We ran r²SCAN+rVV10 on C13H14O3S [P-1] and found that its 3p-projected electron count per S site in the occupied bands is 4.0 and its mean energy of the filled sulfur 3p states measured from the valence band edge is -2.47 eV.
We ran r2SCAN on Rh5Zn4Al [P4/mmm] and found that its EFG tensor eigenvalue Vzz for Al is -0.07 ×10²¹ V/m², its EFG asymmetry (Al) is 0.00, its abs(CQ) for Al is 0.246 MHz and its highest ν_NQR(Al) is 0.074 MHz.